Simulation summary

r2SCAN meta-GGA gives hexagonal Zr2NiSbP (#194) ((0001) plane strained biaxially by +3.6%, remaining dimensions unchanged) an average nearest-neighbour interatomic distance of 2.661 Å, a shortest Sb–X distance (X in the first shell) of 2.978 Å and a longest Sb–neighbour distance in the first coordination sphere of 2.978 Å.

DFT (PBEsol) predicts that Li2V2Se3S (P3m1) (on the lattice of Li2Nb2Se3S) has an average nearest-neighbour interatomic distance of 2.528 Å and an average distance from the V site to its 6 nearest neighbors of 2.496 Å.